According to r2SCAN meta-GGA, orthorhombic Li3MgCd2Te3Br3(100) surface in Pmn21, #31 has a specific surface energy of 0.2 J/m².
At the r2SCAN meta-GGA level, hexagonal Sc2Zr3Si3(10-11) surface in P63/mcm, #193 shows an E_vac − E_F of 3.3 eV.
At the r2SCAN meta-GGA level, hexagonal ZrTaC2 in P63/mmc, #194 shows a modulus of rigidity of 131 GPa and a Young's modulus E of 339 GPa.
At the r2SCAN+U level, orthorhombic NiSO4 in Cmcm, #63 shows a mass per unit volume of 4.00 g cm⁻³ and a decomposition energy ΔE_d (compound minus competing phases) of -102 meV per atom. When NiSO4 (Cmcm) is measured, the density is 4.01 g/cm³ (orthorhombic, 298 K).
At the r2SCAN, against HSE06's band edges level, Ga on Ge's site in AgInGeS4 in I-4 shows a depth of the donor charge transition level from the CBM of 1.85 eV, a defect acceptor level above the valence band edge of 0.16 eV, an ionisation energy of the defect's deepest level with respect to the closer band edge of 0.16 eV, an acceptor-related photoluminescence band maximum ħω_max of 1.76 eV and a classical energy barrier to non-radiative capture at the defect of 7.94 eV.
According to DFT (PBEsol), Al in P4132 has a heat of formation of 0.1 eV per atom.
According to r2SCAN+rVV10, hexagonal Li2Sr2AgAsTe2 in P63/mmc, #194 has a compression modulus of 41 GPa.
According to r2SCAN meta-GGA, orthorhombic Pd3Cu21Ag2Au10 in Pmmm, #47 has a mass per unit volume of 12.84 g cm⁻³, a decomposition energy ΔE_d (compound minus competing phases) of 22 meV per atom, an atomisation energy per atom of 3.78 eV per atom and a DOS(E_F) of 0.25 per eV per atom.
At the r2SCAN meta-GGA level, rhombohedral KGd2H2S2 in R-3m, #166 shows a modulus of rigidity of 34 GPa and a Young's modulus E of 84 GPa.
At the r2SCAN meta-GGA level, tetragonal Pd4Pt4Sn in I4/mmm, #139 shows a compression modulus of 215 GPa.
At the r2SCAN meta-GGA level, triclinic Zn3(BO3)2 in P-1, #2 shows a magnetic moment per atom of 0.0 μ_B/atom.
According to r2SCAN meta-GGA, orthorhombic Cs7LiPt4Br8Cl16 in Cmm2, #35 has a compression modulus of 10 GPa.
At the r2SCAN meta-GGA level, tetragonal Ca2Pd3O5 in P42/nmc, #137 shows a V/N of 12 Å3/atom.
According to r2SCAN+rVV10, hexagonal YSi3(0001) surface in P-6m2, #187 has an E_vac − E_F of 4.6 eV.
At the r2SCAN meta-GGA level, tetragonal NbGaAl2(112) surface in I-4m2, #119 shows an E_vac − E_F of 4.3 eV.
At the r2SCAN+rVV10 level, Sn7Ge24MoSbTe31 in R3m (remark: the magnetic order is undecided) shows a maximum atomic magnetic moment μ_max of 2.24 Bohr magnetons, a saturation magnetic polarisation J_s of 0.02 T and a min(E_non-FM) − E_FM of 0.0 meV per magnetic atom.
According to r2SCAN meta-GGA, hexagonal Ta4CN3(11-20) surface in P-6m2, #187 has a specific surface energy of 2.9 J/m².
At the r2SCAN meta-GGA level, the (0001) surface of Sc2Zr2Tl4C3 in P-3m1 (remark: on (0001), next to Tl) shows a r²SCAN barrier height E_b for dissociative chemisorption of gaseous H2 of 2.11 eV, a r2SCAN energy of H2 fragments coadsorbed on neighboring sites of 1.47 eV and an E_TS for H2 dissociation in r2SCAN of 2.11 eV.
At the r2SCAN+rVV10 level, cubic Cs2HgSe in Fm-3m, #225 shows a compression modulus of 18 GPa.
At the r2SCAN+U level, monoclinic LiTiP2O7 in P21, #4 shows a V/N of 12 Å3/atom.
According to r2SCAN meta-GGA, the (100) surface of MnFe3Ga in P21/m has a specific surface energy of 1.9 J/m².
At the r2SCAN meta-GGA level, tetragonal Ba2Ta7O9S in I4mm, #107 shows an elongation of the crystal's equilibrium form of 1, a flatness of the equilibrium crystal habit of 4.97, a dominant facet family's share of the equilibrium crystal shape (ECS) area of 72 %, an average surface energy of the equilibrium crystal shape of 0.62 J/m², a ΔE_f (5 nm particle) of -2.353 eV per atom and a degree of sphericity of the equilibrium crystal habit of 0.60.
According to r2SCAN+U, scaled to measurement, monoclinic BaZnAlF7 in C2/c, #15 (ion: Mn2+) has a r²SCAN+U emission energy E_em of Mn²⁺ of 2.28 eV.
At the r2SCAN meta-GGA level, CaRe9Ru50 in P-62m shows a mass per unit volume of 13.59 g cm⁻³, a decomposition energy ΔE_d (compound minus competing phases) of 49 meV per atom, an atomisation energy per atom of 6.42 eV per atom and a DOS(E_F) of 0.64 per eV per atom.